SiC [Pbca], start: r²SCAN, carriers: holes by G0W0@r²SCAN => m<sub>h</sub>* (G0W0, lightest direction) 0.35 m_e, G₀W₀ quasiparticle hole mass in the direction of largest mass 1.99 m_e, assured G0W0 hole DOS effective mass 1.00 m_e, hole complexity factor (G0W0) 1.5, assured hole Fermi-surface complexity factor N<sub>v</sub>*K* at the G₀W₀ level 1.5